According to DFT-PBEsol, La/Sc co-substituted Sr₃Ti₂O₇ (Ruddlesden-Popper phase, 1 La replacing Sr and 1 Sc replacing Ti in 2 f.u.) (lowest arrangement found, stress-free, space group P1, the ideal Ruddlesden-Popper cell's axes a ≤ b) (remark: not checked against measurements; includes local shifts around the defects) has a mean polar off-centring of titanium along the a axis of 0.013 Å, an average b-axis polar displacement of titanium atoms of 0.046 Å and a site-averaged Ti polar displacement δ_c of 0.080 Å.
According to DFT-PBEsol, a superlattice of alternating rutile TiO₂ and SnO₂ layers in the (100) orientation (2 and 1 cation planes in turn, stress-free, space group Pnn2, the ideal rutile cell's axes) (remark: not checked against measurements; the rutile cell can't hold a distortion that may lower it; functionals disagree on how polar it is; undoped rutile TiO2 comes out much too soft) has a mean polar off-centring of titanium along the a axis of 0.000 Å, an average b-axis polar displacement of titanium atoms of 0.000 Å and a site-averaged Ti polar displacement δ_c of 0.122 Å.
According to DFT (LDA), the 8-formula-unit SrTiO₃ perovskite supercell with 7 Ba substituted for Sr (one quasirandom cell at its zero-stress lattice parameters, R3m space group, pseudocubic axes ordered a ≤ b ≤ c) (remark: not checked against measurements; omits the quantum motion that keeps real SrTiO3 non-polar; includes local shifts around the defects) has a mean polar off-centring of titanium along the a axis of 0.070 Å, an average b-axis polar displacement of titanium atoms of 0.070 Å and a site-averaged Ti polar displacement δ_c of 0.070 Å.
At the DFT-PBEsol level, Ce-doped rutile TiO₂ (3 Ce replacing Ti in 8 formula units) (stress-free C2 structure, single quasirandom configuration, undistorted rutile axes chosen so that a ≤ b) (remark: not checked against measurements; undoped rutile TiO2 comes out much too soft; includes local shifts around the defects) shows a mean polar off-centring of titanium along the a axis of 0.176 Å, an average b-axis polar displacement of titanium atoms of 0.176 Å and a site-averaged Ti polar displacement δ_c of 0.000 Å.
At the DFT (LDA) level, rutile TiO₂ with 2 Ti replaced by La and 1 by Mo in a supercell of 8 formula units (lowest-energy configuration found, relaxed to zero stress, space group P1, parent rutile axes with a ≤ b) (remark: not checked against measurements; the rutile cell is partly reconstructed; undoped rutile TiO2 comes out much too soft; includes local shifts around the defects) shows a mean polar off-centring of titanium along the a axis of 0.051 Å, an average b-axis polar displacement of titanium atoms of 0.074 Å and a site-averaged Ti polar displacement δ_c of 0.230 Å.
At the DFT-PBEsol level, the 8-formula-unit BaTiO₃ perovskite supercell with 3 Ca substituted for Ba (Pmm2 structure, single quasi-random cell, no applied stress, pseudo-cubic axes a, b, c from shortest to longest) (remark: not checked against measurements; the perovskite cell's tilts and polarity may come from its cation order; includes local shifts around the defects) shows a mean polar off-centring of titanium along the a axis of 0.000 Å, an average b-axis polar displacement of titanium atoms of 0.000 Å and a site-averaged Ti polar displacement δ_c of 0.212 Å.
At the DFT-PBEsol level, Ruddlesden-Popper Sr3Ti2O7 ((001) film at +1% biaxial strain, space group Fmm2, the ideal Ruddlesden-Popper cell's axes a ≤ b) (remark: not checked against measurements; functionals disagree on whether it's polar; its symmetry isn't settled) shows a mean polar off-centring of titanium along the a axis of 0.027 Å, an average b-axis polar displacement of titanium atoms of 0.027 Å and a site-averaged Ti polar displacement δ_c of 0.000 Å.
At the DFT (LDA) level, perovskite CaTiO3 ((001) film at -2% biaxial strain, space group Pm, pseudocubic axes a ≤ b) (remark: not checked against measurements) shows a mean polar off-centring of titanium along the a axis of 0.000 Å, an average b-axis polar displacement of titanium atoms of 0.000 Å and a site-averaged Ti polar displacement δ_c of 0.062 Å.
At the DFT (LDA) level, rutile TiO₂ with 1 Ti replaced by La and 1 by Ta in a supercell of 16 formula units (lowest-energy configuration found, relaxed to zero stress, space group P1, parent rutile axes with a ≤ b) (remark: not checked against measurements; the rutile cell is partly reconstructed; the rutile cell can't hold a distortion that may lower it; undoped rutile TiO2 comes out much too soft; includes local shifts around the defects) shows a mean polar off-centring of titanium along the a axis of 0.077 Å, an average b-axis polar displacement of titanium atoms of 0.042 Å and a site-averaged Ti polar displacement δ_c of 0.011 Å.
At the DFT-PBEsol level, the 4-formula-unit SrTiO₃ perovskite supercell with 1 Ba substituted for Sr ((001) film at -2% biaxial strain, space group Cmm2, pseudocubic axes a ≤ b) (remark: not checked against measurements; for one orientation of the dopants; omits the quantum motion that keeps real SrTiO3 non-polar; includes local shifts around the defects) shows a mean polar off-centring of titanium along the a axis of 0.000 Å, an average b-axis polar displacement of titanium atoms of 0.000 Å and a site-averaged Ti polar displacement δ_c of 0.152 Å.
At the r2SCAN+rVV10 level, rutile-type TiO₂ with 1 Y on the Ti sublattice and 1 Cl on the O sublattice per 8-formula-unit cell (lowest-energy configuration found, relaxed to zero stress, space group Cm, parent rutile axes with a ≤ b) (remark: not checked against measurements; its symmetry isn't settled; undoped rutile TiO2 comes out much too soft; includes local shifts around the defects) shows a mean polar off-centring of titanium along the a axis of 0.093 Å, an average b-axis polar displacement of titanium atoms of 0.093 Å and a site-averaged Ti polar displacement δ_c of 0.000 Å.
According to DFT (LDA), rutile TiO₂ with 2 Ti replaced by Y and 1 oxygen vacancy in a supercell of 8 formula units (most stable candidate in the search, (101) layer of P1 symmetry locked in plane to the RuO₂ lattice, rutile prototype axes) (remark: not checked against measurements; the rutile cell is partly reconstructed; undoped rutile TiO2 comes out much too soft; includes local shifts around the defects) has a mean polar off-centring of titanium along the a axis of 0.075 Å, an average b-axis polar displacement of titanium atoms of 0.132 Å and a site-averaged Ti polar displacement δ_c of 0.034 Å.
At the DFT (LDA) level, rutile TiO₂ with 2 Ti replaced by Y and 1 by Mo in a supercell of 8 formula units (stress-free Imm2 phase, lowest-energy configuration sampled, parent rutile axes ordered a ≤ b) (remark: not checked against measurements; undoped rutile TiO2 comes out much too soft; includes local shifts around the defects) shows a mean polar off-centring of titanium along the a axis of 0.038 Å, an average b-axis polar displacement of titanium atoms of 0.038 Å and a site-averaged Ti polar displacement δ_c of 0.000 Å.
According to DFT (LDA), perovskite SrTiO3 with 1 Ba for Sr in 4 formula units ((001) film clamped to the lattice of SrMoO3, space group Pm, pseudocubic axes a ≤ b) (remark: not checked against measurements; for one orientation of the dopants; omits the quantum motion that keeps real SrTiO3 non-polar; includes local shifts around the defects) has a mean polar off-centring of titanium along the a axis of 0.083 Å, an average b-axis polar displacement of titanium atoms of 0.082 Å and a site-averaged Ti polar displacement δ_c of 0.000 Å.
At the DFT (LDA) level, the 8-formula-unit CaTiO₃ perovskite supercell with 2 Sn substituted for Ti (SG P21, 1 SQS cell, unstressed, pc axes a ≤ b ≤ c) (remark: not checked against measurements; includes local shifts around the defects) shows a mean polar off-centring of titanium along the a axis of 0.012 Å, an average b-axis polar displacement of titanium atoms of 0.000 Å and a site-averaged Ti polar displacement δ_c of 0.000 Å.
At the DFT-PBEsol level, anatase TiO2 with 1 N for O and 1 F for O in 8 formula units (lowest arrangement found, stress-free, space group Cmm2, the ideal anatase cell's axes a ≤ b) (remark: not checked against measurements; includes local shifts around the defects) shows a mean polar off-centring of titanium along the a axis of 0.000 Å, an average b-axis polar displacement of titanium atoms of 0.000 Å, a site-averaged Ti polar displacement δ_c of 0.023 Å and an ionic polarisation using formal charges of 3.9 μC/cm².
At the DFT-PBEsol level, perovskite-phase SrTiO₃ with Al occupying 1 of the Ti sites and F occupying 1 of the O sites in 4 formula units (minimum-energy configuration among those sampled, fully optimized, P4 symmetry, a ≤ b ≤ c in pseudocubic notation) (remark: not checked against measurements; omits the quantum motion that keeps real SrTiO3 non-polar; includes local shifts around the defects) shows a mean polar off-centring of titanium along the a axis of 0.000 Å, an average b-axis polar displacement of titanium atoms of 0.000 Å and a site-averaged Ti polar displacement δ_c of 0.106 Å.
According to DFT (LDA), a superlattice of alternating rutile TiO₂ and SnO₂ layers in the (110) orientation (3 and 1 cation planes in turn, stress-free, space group P1, the ideal rutile cell's axes a ≤ b) (remark: not checked against measurements; the rutile cell can't hold a distortion that may lower it; undoped rutile TiO2 comes out much too soft) has a mean polar off-centring of titanium along the a axis of 0.025 Å, an average b-axis polar displacement of titanium atoms of 0.025 Å and a site-averaged Ti polar displacement δ_c of 0.016 Å.
At the DFT (LDA) level, rutile TiO₂ with 2 Ti replaced by Al and 1 oxygen vacancy in a supercell of 8 formula units (most energetically favorable configuration examined, (110) film with +2% biaxial misfit strain, symmetry Cm, ideal rutile parent-cell axes a ≤ b) (remark: not checked against measurements; undoped rutile TiO2 comes out much too soft; includes local shifts around the defects) shows a mean polar off-centring of titanium along the a axis of 0.017 Å, an average b-axis polar displacement of titanium atoms of 0.017 Å and a site-averaged Ti polar displacement δ_c of 0.093 Å.
At the r2SCAN+rVV10 level, strontium-doped TiO₂ anatase (1 Sr in place of titanium and 1 vacant oxygen site in 16 formula units) (lowest-energy config. found, stress = 0, SG Pm, ideal anatase axes a ≤ b) (remark: not checked against measurements; includes local shifts around the defects) shows a mean polar off-centring of titanium along the a axis of 0.015 Å, an average b-axis polar displacement of titanium atoms of 0.000 Å and a site-averaged Ti polar displacement δ_c of 0.036 Å.
According to DFT-PBEsol, SrTiO₃ crystallized in a perovskite lattice ((110) film at -2% biaxial strain, space group Imm2, pseudocubic axes a ≤ b) (remark: not checked against measurements; functionals disagree on whether it's polar; omits the quantum motion that keeps real SrTiO3 non-polar) has a mean polar off-centring of titanium along the a axis of 0.034 Å, an average b-axis polar displacement of titanium atoms of 0.035 Å and a site-averaged Ti polar displacement δ_c of 0.000 Å.
According to DFT-PBEsol, perovskite CaTiO3 with 2 Ga for Ti and 1 O vacancy in 8 formula units (lowest arrangement found, stress-free, space group Pm, pseudocubic axes a ≤ b ≤ c) (remark: not checked against measurements; includes local shifts around the defects) has a mean polar off-centring of titanium along the a axis of 0.032 Å, an average b-axis polar displacement of titanium atoms of 0.009 Å and a site-averaged Ti polar displacement δ_c of 0.000 Å.
According to DFT (LDA), perovskite SrTiO₃ with 1 Ga and 1 Nb both substituting for Ti per 8 formula units (minimum-energy configuration among those sampled, fully optimized, P1 symmetry, a ≤ b ≤ c in pseudocubic notation) (remark: not checked against measurements; omits the quantum motion that keeps real SrTiO3 non-polar; includes local shifts around the defects) has a mean polar off-centring of titanium along the a axis of 0.023 Å, an average b-axis polar displacement of titanium atoms of 0.021 Å and a site-averaged Ti polar displacement δ_c of 0.003 Å.
At the DFT-PBEsol level, TiO₂ in the anatase structure with Ti-site substitution of 5 Sn per 8 f.u. (P2, one SQS, σ_ij = 0, ideal anatase frame with a ≤ b) (remark: not checked against measurements; includes local shifts around the defects) shows a mean polar off-centring of titanium along the a axis of 0.003 Å, an average b-axis polar displacement of titanium atoms of 0.003 Å, a site-averaged Ti polar displacement δ_c of 0.000 Å and an ionic polarisation using formal charges of 0.1 μC/cm².